Computed values

Calculations on the RuOF4/(CH3)2NNH2 thermal ALD process for Ru on Ru(0001) (doses: 10 Pa for 2 s then 100 Pa for 10 s, with 5 s purges) with a mean-field microkinetic model on r²SCAN+rVV10//rev-vdW-DF2 (worse than guessing on published processes) (remark: this model missed its lab check; no growth of Ru, with solid RuO2 favoured; that may be false, as this functional puts deposition too far uphill) yield a net Ru atom uptake per ALD cycle at 200 °C of 0.00 atoms/nm², a net Ru atom uptake per ALD cycle at 300 °C of 0.00 atoms/nm² and a net Ru atom uptake per ALD cycle at 400 °C of 0.00 atoms/nm².